Computed values

[r2SCAN meta-GGA] C3 Lu2 Mo2 [C2/m, monoclinic]: width of the hyperbolic range of photon energy = 0.00 eV, chroma C* = 3, lightness L* = 73, redness a* = -1, yellowness b* = 3.1, least plasma energy over polarisations = 2.13 eV
[r2SCAN meta-GGA] Hf4CoN2 [Cmcm]: width of the hyperbolic range of photon energy = 0.00 eV, chroma C* = 2, lightness L* = 73, redness a* = -1, yellowness b* = 2.1, least plasma energy over polarisations = 1.51 eV
[r2SCAN meta-GGA] columbium: width of the hyperbolic range of photon energy = 0.00 eV, chroma C* = 4, lightness L* = 78.4, redness a* = 2, yellowness b* = -3, least plasma energy over polarisations = 9.25 eV
[r2SCAN+rVV10] CuAu-type NiPt: width of the hyperbolic range of photon energy = 0.00 eV, chroma C* = 3, lightness L* = 86, redness a* = 1, yellowness b* = 3, least plasma energy over polarisations = 7.00 eV